Calculated properties

Σ29 (520)[001] symmetric tilt grain boundary in CsCl-type RhAl; r²SCAN + Landauer transport (remark: this method missed its lab check on pure metals' clean boundaries; may not be converged); specific resistance: 4.21 fΩ m²; mean electron reflection probability: 65.2 %; Landauer conductance per area: 0.1551 ×10¹⁵ S/m²